First-principles data

r²SCAN+rVV10//rev-vdW-DF2 run on the reaction AlH(CH3)2* → Al(CH3)2* + H* on Al-terminated γ-TiAl(110) precovered with 8.8 Cl per nm², 1.37 nm² cell (remark: this method puts whole depositions too far uphill; the surface itself rearranges; the layer rearranges into a lower form than its reference; it may split as it lands; an adsorbed state may be short-lived; the layer has a lower arrangement that the search missed; the search may have missed a lower arrangement of the layer; may include a further rebuilding of the surface; the layer is metastable; the slab's lower magnetic state isn't used) finished: reaction energy with each species adsorbed separately = -0.08 eV
r2SCAN run on amorphous gallium zinc oxide with an atomic Ga:Zn ratio of 5:1, 16 O atoms (those within 4 Å of the defect) at an O vacancy holding one H (charge -1; as H on metal; the missing O was bonded to 2 Ga and 2 Zn; nearest metals Zn at 1.6 Å, Ga at 1.8 Å, Ga at 2.1 Å, Zn at 2.2 Å and Ga at 3.2 Å) (remark: not checked against measurements; a learned potential made the glass; metals trap two of the electrons; without the cell's charged background, about 0.2 eV higher per unit of positive charge) finished: initial-state contribution to the mean oxygen 1s binding-energy shift from the same atoms in the absence of the defect = -0.19 eV
PBEsol on HSE06 geometries run on hafnium oxide (HfO2) in Pca2_1, Ta_Hf-H_i associate, charge -3, spin 1/2, about C1 symmetry, nucleus: Hf with 8 O at 2.03 to 2.61 Å, 3.65 Å from the atom with the most spin (remark: hardly checked against measurements for such a metal; the electron may be partly the host's own; the isotropic part lacks core polarization) finished: isotropic hyperfine coupling constant of ¹⁷⁷Hf = 20.4 MHz, axial part (A∥ − A_iso)/2 of the ¹⁷⁷Hf hyperfine tensor = 0.53 MHz
ωB97M-V/SMD//B3LYP-D4 with no outer waters run on aqueous [Zr(C6H4NO2)(OH)3(H2O)], distorted octahedral, singlet, ligand bound by 1 carboxyl O and 1 ring N; ligand, in any protonation state: picolinate finished: intrinsic atomic orbital (IAO) charge of the Zr atom = 1.70 e, intrinsic atomic orbital charge on the picolinate ligand = -0.49 e, average IAO charge per hydroxide ligand = -0.45 e, net charge of the inner-sphere water molecule in the intrinsic atomic orbital basis = 0.16 e, most positive H atomic charge (IAO) = 0.437 e
RPBE//r²SCAN+rVV10 run on otherwise H-covered diamond(001)-2×1, reaction H2O(g) → OH* + H* (dissociative adsorption) at the two atoms of one dimer (bare C and bare C), 1.01 nm² cell (remark: r2SCAN+rVV10 missed its lab check on barriers) finished: activation barrier relative to the adsorbed state = 1.19 eV, saddle-point energy relative to the separated reactants = 1.10 eV, activation energy for the back reaction = 3.39 eV
r2SCAN run on normal-density amorphous SiO2 prepared by bond switching with a single Mo interstitial, defect charge 0, energetically preferred site of each cell, arithmetic mean over cells (remark: the glass is a bond-switching model) finished: Bader charge of Mo = 0.99 e, net spin moment = 4 Bohr magnetons
PBEsol ΔSCF on r²SCAN+rVV10 geometries run on pristine (101) facet of anatase TiO2, Cl atom (bonded to Si; one of 5 alike) of intact adsorbed Si2Cl6, adsorbed at an areal density of 0.86/nm² (remark: its lab check passed, but had no case like this; at best metastable, as a reacted form is lower) finished: Cl 2p3/2 core ionization energy (relative to the vacuum level of the surface with no adsorbate, calibrated using one experimental peak) = 205.77 eV
PBEsol on HSE06 geometries run on 4H-SiC in P6_3mc, complex formed by substitutional boron on the silicon site and substitutional vanadium on the silicon site, 4H polytype, charge -1, spin 1/2, on the hexagonal site of Si and the quasi-cubic site of Si, about C1 symmetry, nucleus: Si with 4 C at 1.88 to 1.90 Å, 3.01 Å from the atom with the most spin (remark: the isotropic part lacks core polarization) finished: A_iso(²⁹Si) = -27.7 MHz, anisotropic ²⁹Si hyperfine constant b (A∥ = a + 2b) = -0.98 MHz
HSE06 on r²SCAN+rVV10 geometries run on tetragonal (P42/nmc) HfO2 with Al on 3.12% of the cation sites and V on 3.12% of the cation sites, stress-free, one quasi-random Hf30AlVO64 cell (remark: not checked against measurements; the tetragonal cell is distorted, and is tetragonal only on average) finished: highest occupied state relative to that of the ferroelectric Pca2_1 phase (anion alignment) = -0.11 eV, ΔEC relative to the polar Pca21 phase (aligned at the anions) = 0.55 eV
rev-vdW-DF2//r²SCAN+rVV10 run on bare (110) surface of GaAs, etch step (*As)2(*AsCl)GaCl → the surface without it + GaCl(g) (GaCl leaving; once the site has reacted with 1 Cl2), simulation cell of 1.35 nm² (remark: not checked against measurements; a spin crossing wasn't calculated; it's only for a move to another site; the saddle may be that of another motion) finished: maximum energy increase from any state to any later state along the reaction path, counting desorption = 2.11 eV
PBEsol run on indium phosphide (InP), point defect Ta_i, in the lowest-lying minimum on its diffusion path (remark: the same calculation in r2SCAN missed its lab check) finished: relaxation volume at charge +4, Fermi level at the top of the valence band = 33.4 Å3, relaxation volume for q = +4, EF at the CBM = 84.8 Å3
r2SCAN run on amorphous indium gallium oxide with an atomic In:Ga ratio of 2:1, O atom (bonded to 3 In and 1 Ga; 3.92 Å from the defect) at interstitial H (charge -1; as a hydroxyl; nearest metals Ga at 2.5 Å, In at 2.6 Å, In at 2.7 Å, Ga at 2.8 Å and In at 3.5 Å) (remark: not checked against measurements; a learned potential made the glass; it may ionize in a larger cell; metals trap two of the electrons, and in HSE06 such forms are almost never as stable as charge +1; without the cell's charged background, about 0.2 eV higher per unit of positive charge; with the core hole its sign may differ) finished: ΔEB(O 1s, initial state) with respect to the pristine-film O average = -0.11 eV, O 1s binding energy shift without final-state effects, relative to the same atom in the absence of the defect = -0.18 eV
harmonic transition-state theory on rev-vdW-DF2 run on the reaction Al(CH3)2Cl* → Al(CH3)2* + Cl* on Al/Ni-terminated NiAl(110) precovered with 1.2 iPr-dad per nm², 1.64 nm² cell, iPr-dad: 1,4-diisopropyl-1,4-diazabutadiene (remark: this method missed its lab check on clean surfaces' barriers; the saddle has no imaginary mode on a rigid slab; may be too fast, as any rise to the separated fragments isn't counted) finished: log10 of the forward rate coefficient in s⁻¹ at 200 °C = 11.2, log10 of the forward rate coefficient in s⁻¹ at 300 °C = 11.5, log10 of the forward rate coefficient in s⁻¹ at 400 °C = 11.8, decadic logarithm of the reactive sticking coefficient at 300 °C in the absence of blocking by the layer = 0.0
transition-state theory on r²SCAN+rVV10 with PBEsol's prefactor run on isolated Mn adatom on Rh(111) at an A step (square microfacet) (remark: this method missed its lab check on barriers; the slab's magnetism may be an artefact) finished: terrace hopping rate per path at 25 °C = 2.9e+10 s⁻¹, terrace hopping rate per path at 100 °C = 7e+10 s⁻¹
r²SCAN with semicore states run on amorphous In-Zn oxide (In:Zn = 1:2), O atom (bonded to 1 In and 3 Zn at 1.95 to 2.16 Å), defect-free, quenched sample 6 (remark: such values missed their lab check; a learned potential made the glass) finished: ¹⁷O QCC (C_Q) = 2.18 MHz
RPBE//r²SCAN+rVV10 run on initially clean MgO(100) with 2.8 nm⁻² O exchanged for S, surface area of 1.41 nm² per cell finished: modification-induced vacuum level shift, measured against the potential deep inside the slab = 1.74 eV